Calculated properties

| Compound | Symmetry | System | Method | Remark | Result |
|---|---|---|---|---|---|
| In₆P₄AsSb | P3m1 | point defect Si_As, substitution level 1/4 | LDA | doubtful: the moment doesn't fit the electron count, so bands are partly filled on this k-mesh | M_tot per cell 0.554 Bohr magnetons; largest local spin magnetic moment μ_spin 0.093 Bohr magnetons |
| GaBiO₃ | P2₁/c | point defect Mg_Ga, substitution level 1/8 | WC | - | M_tot per cell 1 Bohr magnetons; largest local spin magnetic moment μ_spin 0.174 Bohr magnetons |
| Al2O3 | Pbcn | Br substituting for O (site 1 of 2), 1 in 24 | r²SCAN+D3(BJ) | - | M_tot per cell 1 Bohr magnetons; largest local spin magnetic moment μ_spin 0.096 Bohr magnetons |
| Fe₂LaKO₆ | P4/mmm | point defect Vac_La×, 40-atom simulation cell | PBEsol | doubtful | M_tot per cell 26.33 Bohr magnetons |
| HCuOF | P2₁/c | point defect Vac_O×, 32-atom simulation cell | r²SCAN+D4 | - | M_tot per cell 0.000 Bohr magnetons; largest local spin magnetic moment μ_spin 0.718 Bohr magnetons |
| Cd2ZnSeTe2 | P3m1 | Sb substituting for Se (next to 3 Cd and 1 Zn), 1 in 6 | SCAN0 | doubtful: a missing or small moment may come from starting with too little spin, or none | M_tot per cell 0.000 Bohr magnetons; largest local spin magnetic moment μ_spin 0.002 Bohr magnetons |
| Sr₂SnO₄ (distrontium stannate) | P4₂/ncm | point defect Ru_Sr, substitution level 1/8 | PBEsol | - | M_tot per cell 4 Bohr magnetons |
| TlAuS₂ | P4/mbm | point defect Co_Au, substitution level 1/8 | BLYP | - | M_tot per cell 1.926 Bohr magnetons; largest local spin magnetic moment μ_spin 1.422 Bohr magnetons |